crystal; functional; V-Cl distance (reacting bond in the first reactant) [Å]; V-Cl Mayer bond order (reacting bond in the first reactant); Hirshfeld charge on the V in the first reactant [e]; Al-I distance (reacting bond in the second reactant) [Å]; Al-I Mayer bond order (reacting bond in the second reactant); Hirshfeld charge on the Al in the second reactant [e]
gas-phase ligand-exchange reaction VCl4 + AlI3 → VCl3I + AlClI2; ωB97X-D3(BJ); 2.12; 1.20; 0.34; 2.43; 1.29; 0.35